Simulation summary

gaseous triazole, name: 1,2,4-triazole / ωB97X-D3(BJ) / min. signed Hirshfeld charge on one CH unit 0.12 e / highest sum of Hirshfeld atomic charges within one CH group 0.15 e / least positive Hirshfeld partial charge on a single nitrogen atom bearing no hydrogen -0.24 e / maximum Hirshfeld charge on a single N atom with no attached H -0.18 e / net charge on the NH group from Hirshfeld population analysis 0.14 e